Simulation summary

PBEsol ΔSCF on r2SCAN+rVV10 geometries gives a surface Al atom (bonded to 6 O; 1.6 Å below the adsorbate-free surface's top heavy atom) beside reacted H2S (split into SH (on Al) and H (on O)) on hydroxyl-covered α-Al2O3(1-102) bearing 4.1 bridging and 4.1 terminal OH per nm² (coverage 0.82 × 10¹⁴ cm⁻²) (remark: its lab check passed, but had no case like this; other products may be lower) a core-level Al 2p3/2 binding-energy shift (relative to the substrate's own line) of 0.26 eV. HSE06 ΔSCF on r2SCAN+rVV10 geometries predicts that a surface Al atom (bonded to 3 N, and to C of the adsorbate; 0.2 Å above the adsorbate-free surface's top heavy atom) beside reacted SiMe3(NHSiMe3) (split into C5H16NSi2 (on Al and N) and CH3 (on Al)) on bare AlN(10-10) (coverage 0.59 per nm²) (remark: its lab check passed, but had no case like this; other products may be lower) has a core-level Al 2p3/2 binding-energy shift (relative to the substrate's own line) of 0.36 eV.